According to HSE, Al<sub>5</sub>InP<sub>2</sub>As<sub>4</sub> [P3m1, no. 156] (+2% uniaxial strain along [1-100], other dimensions held) has an electron band mass of 0.33 m_e.

According to TASK, GaSe<sub>2</sub> [P1, no. 1] has an electron band mass of 0.30 m_e.

At the HISS level, CH<sub>3</sub>N<sub>3</sub>O<sub>2</sub>Se [P-1, no. 2] (-0.8% biaxial strain in the (010) plane) (remark: doubtful) shows an electron band mass of 3.36 m_e.

At the GGA-PBEsol level, Y<sub>2</sub>ZnPtO<sub>6</sub> [C2/m, no. 12] (remark: doubtful) shows an electron band mass of 1.59 m_e.

According to rVV10, C9H9NO2 [P-1] (-2.4% biaxial strain in the (001) plane) has an electron band mass of 1.38 m_e.

At the r²SCAN level, chalcopyrite MgGeP<sub>2</sub> (+2% biaxial strain in the (001) plane) shows an electron band mass of 0.36 m_e.

According to vdW-DF3-opt2, CaGeS2 [Fd-3m] has an electron band mass of 0.34 m_e.

At the HSE level, C<sub>6</sub>H<sub>8</sub>I<sub>2</sub>N<sub>2</sub>Ni [P2/c, no. 13] shows an electron band mass of 1.88 m_e.

At the r²SCAN level, NaCl [R3m] (on the lattice of AgCl) shows an electron band mass of 0.47 m_e.

At the rVV10 level, CH<sub>4</sub>N<sub>2</sub>Se [P2<sub>1</sub>2<sub>1</sub>2, no. 18] (at 2 GPa) shows an electron band mass of 1.18 m_e.

According to GGA-PBEsol, PTlF<sub>6</sub> [R-3, no. 148] (remark: doubtful) has an electron band mass of 0.74 m_e.

At the AM05 level, ZrTiPd<sub>2</sub>Si<sub>2</sub> [R3m, no. 160] (+2.4% biaxial strain in the (11-20) plane, other dimensions held) (remark: doubtful) shows an electron band mass of 0.99 m_e.

According to MGGAC, PbMgSn<sub>2</sub>SeS<sub>3</sub> [Cm, no. 8] has an electron band mass of 0.31 m_e.

At the HISS level, C6H6S6 [P21/c] (at 4.5 GPa) shows an electron band mass of 1.28 m_e.

According to N12, LiCa<sub>2</sub>AgCl<sub>6</sub> [R3, no. 146] (at 2 GPa) has an electron band mass of 0.57 m_e.

At the GGA-PBEsol level, Na2ScBiSe2S2 [P2/m] (+1.5% biaxial strain in the (001) plane) (remark: doubtful) shows an electron band mass of 0.76 m_e.